{"formula": "Fe₂Sr₅O₉", "sg": "I4/mmm", "xc": "r2SCAN", "volume [A^3/atom]": 13.6}
{"formula": "CrAsTe3", "sg": "P3m1", "xc": "r²SCAN+rVV10", "volume [A^3/atom]": 27.0}